| formula | symmetry | method | result |
|---|---|---|---|
| orthorhombic manganese iron aluminum silicide (MnFeAlSi) | #47 | r2SCAN meta-GGA | field gradient Vzz (Mn) -3.66 ×10²¹ V/m²; field gradient's asymmetry (Mn) 0.95; quadrupole coupling size (Mn) 29.2 MHz; highest NQR line (Mn) 7.78 MHz; field gradient Vzz (Fe) -1.94 ×10²¹ V/m²; field gradient's asymmetry (Fe) 0.54 |
| Sr3CoTaO7 | Fmm2 | r²SCAN+U | electrons per atom (filled shells, Co 3d) 6.8; band centre from the valence band top (filled shells, Co 3d) -4.89 eV; electrons per atom (filled shells, Ta 5d) 2.4; band centre from the valence band top (filled shells, Ta 5d) -5.41 eV; electrons per atom (filled shells, O 2p) 5.1; band centre from the valence band top (filled shells, O 2p) -3.11 eV |
| orthorhombic intermetallic Pd$_6$Ag$_5$Al | #65 | r2SCAN meta-GGA | volume 16 Å³ per atom |
| monoclinic tantalum vanadium oxide (TaVO$_4$) | #13 | r²SCAN+U shifted to the HSE06 gap | refractive index at long wavelengths 2.19; electronic permittivity 4.81; refractive index at 589 nm 2.26; birefringence at long wavelengths 0.067; birefringence at 589 nm 0.084; Abbe number 23 |